| compound | space group | system | theory | remark | ionisation energy [eV] |
|---|---|---|---|---|---|
| Cs$_{2}$VF$_{4}$ | I4/mmm, #139 | (100) surface, film thickness 4.2 Å | DFT (r2SCAN) | not the ground state | 1.42 |
| ordered AlP$_{0.5}$As$_{0.5}$ | P$\bar{6}$m2, #187 | (11$\bar{2}$0) surface, film thickness 5.5 Å | MVS | - | 6.01 |
| Al$_{2}$BAs$_{3}$ | - | (010) slab, ~11 Å thick, indexed on the ordered crystal's axes, outermost As replaced by P | hybrid DFT (HSE06) | - | 5.10 |
| Bi$_{2}$Sb$_{4}$Se$_{4}$Te$_{5}$ | Cm, #8 | atomically thin sheet, thickness 1 layer | rVV10 | doubtful | 5.27 |
| Cs$_{2}$MoO$_{2}$S$_{2}$ | C2/c, #15 | (001) surface, film thickness 13.1 Å | hybrid DFT (HSE06) | - | 6.16 |
| ScPdP | Pnma, #62 | (010) surface, film thickness 7.6 Å | vdW-DF-C09 | - | 4.12 |
| BaTeS3 | Pnma | (001) surface, 22.0 Å film | WC | - | 4.61 |
| BaO4 | C2/c | (100) surface, 4.9 Å film | r2SCAN+rVV10 | - | 4.51 |
| KCuCl$_{2}$ | R$\bar{3}$m, #166 | (11$\bar{2}$0) surface, film thickness 9.7 Å | HISS | - | 7.09 |
| ordered InSe$_{0.5}$S$_{0.5}$ | - | atomically thin sheet | rSCAN | - | 6.44 |
| Sr$_{2}$MgSb$_{2}$ | Cmc2$_{1}$, #36 | (010) surface, film thickness 8.8 Å | r2SCAN+rVV10 | - | 3.28 |
| RhTaO$_{4}$ | P2/c, #13 | (001) surface, film thickness 10.2 Å | HSE12s | - | 7.30 |
| hafnium disulphide | Fd$\bar{3}$m, #227 | (001) surface, film thickness 12.8 Å | hybrid DFT (HSE06) | - | 6.45 |
| barium metaniobate | C2/m, #12 | (010) surface, film thickness 7.8 Å | DFT (PBEsol) | - | 6.24 |
| CdZn4S5 | Imm2 | (100) surface, 5.8 Å film | DFT (PBEsol) | - | 5.98 |
| KGaPo2 | I4/mcm | (101) surface, 8.2 Å film | HSE12 | - | 5.04 |
| InSb$_{3}$S$_{6}$ | P2$_{1}$/m, #11 | atomically thin sheet, 2L | rVV10 | doubtful: the cells may differ in a second way, such as a distortion that only some of them made, so their differences needn't come from the stated change | 5.42 |
| Rb$_{2}$CaSn$_{2}$Se$_{4}$ | C2/m, #12 | (100) surface, film thickness 7.7 Å | DFT (r2SCAN) | - | 4.69 |
| LiNbO3-type magnesium metatitanate | - | (11$\bar{2}$0) surface, film thickness 10.1 Å | vdW-DF3-opt1 | - | 7.20 |
| Ca4AuAgN2 | Amm2 | (010) surface, 7.0 Å film | DFT (r2SCAN) | - | 3.23 |
| Sr2BeP2 | Cmc21 | (100) surface, 7.9 Å film | hybrid DFT (HSE06) | - | 4.22 |
| NbReS$_{2}$Te$_{2}$ | Imm2, #44 | (110) surface, film thickness 5.1 Å | DFT (r2SCAN) | - | 4.94 |
| GaAl$_{3}$P$_{3}$As | - | (11$\bar{2}$0) slab, ~10 Å thick, indexed on the ordered crystal's axes, outermost As replaced by N | DFT (r2SCAN) | - | 5.80 |
| MnSbS$_{2}$Cl | Pnma, #62 | (010) surface, film thickness 7.5 Å | DFT (r2SCAN) | not the ground state | 5.56 |